isolated slab with 8 metal-atom layers built from bulk ferroelectric Pca21 ZrO2 in the (101) orientation, c-axis polarization, per 37 Å² cell: 2 extra OH⁻ on the positive side, 2 extra H⁺ on the negative side
functional: PBEsol on r²SCAN+rVV10 geometries
remark: not checked against measurements; includes the effect of the field from its faces' net charge; it may have no barrier to the lower form; only metastable
surface excess energy per unit area relative to the parent crystal and gaseous H2O at 0 K, averaged over both sides: 0.931 J m-2
energy with respect to the bulk monoclinic (P21/c) phase and isolated H2O at 0 K: 321.5 meV per cation
H2O adsorption energy per pair of charges placed on the faces, relative to the clean slab (negative if exothermic): -1.974 eV

isolated slab with 8 metal-atom layers built from bulk ferroelectric Pca21 Hf0.5Zr0.5O2 in the (011) orientation, P ∥ c, alt. Hf/Zr planes, O swapped for 2 F on both sides, 3× per side per 37 Å²
functional: LDA on r²SCAN+rVV10 geometries
remark: not checked against measurements; includes the effect of the field from its faces' net charge
surface excess energy per unit area, averaged over the top and bottom surfaces and referenced to the crystal and free HF and H2O at 0 K: -0.781 J m-2
ΔE vs. bulk m-phase (P21/c) and free HF and H2O at 0 K: -185.2 meV per cation

free-standing HfO2 slab (parent phase: non-polar orthorhombic Pbcn, orientation: (001), cation layers: 2), pristine surface, indexed using lattice parameters 4.9, 5.7 and 5.2 Å
functional: LDA on r²SCAN+rVV10 geometries
remark: not checked against measurements; the film left that phase as it relaxed, and what it became depends on the search
surface excess energy per unit area relative to the parent crystal, averaged over both sides: 1.571 J m-2
energy above the bulk monoclinic (P21/c) polymorph: 1556.0 meV per cation
absolute vacuum-level difference between the two surfaces: 0.00 eV